First-principles data

B2 InLa by BEEF-vdW -> density of states within about 0.2 eV of the Fermi level 0.626 states/eV per atom, mean Fermi velocity 3.524 10⁵ m/s, shear modulus (Hill average) 21.42 GPa, Young's modulus (Hill average) 55.72 GPa, elastic constant C11 58.26 GPa, elastic constant C12 40.66 GPa